At the HSEsol level, the (100) surface of Hf6MoAl in I4/mmm (4.5 Å film) shows a calculated band gap of 0.00 eV.
According to HISS+SOC, Ca1 N2 Ta1 in R-3m, rhombohedral has a calculated band gap of 0.00 eV.
At the DFT (PBEsol) level, a (10-10) surface slab of Ga1 Ir1 V1 (film thickness ~12 Å, plane indexed on the ordered lattice, Al replacing the outermost Ga atoms) shows a calculated band gap of 0.00 eV.
At the DFT (LDA) level, the (100) Ag2 K1 O4 V1 surface in I-42m, tetragonal (14.5 Å thick film) shows a calculated band gap of 1.13 eV.
According to hybrid DFT (HSE06), Al5 Ir4 Pt1 in P4/mmm, tetragonal has a calculated band gap of 0.00 eV.
At the hybrid DFT (HSE06) level, the (110) Al2 Co1 Cu1 surface in Fm-3m, cubic (8.2 Å thick film) shows a calculated band gap of 0.00 eV.
At the hybrid DFT (HSE06) level, the (11-20) Li4 N2 Zn1 surface in R-3m, rhombohedral (5.4 Å thick film) shows a calculated band gap of 2.00 eV.
According to HSE03, the (110) As1 La2 Te1 surface in P4/mmm, tetragonal (12.5 Å thick film) has a calculated band gap of 0.00 eV.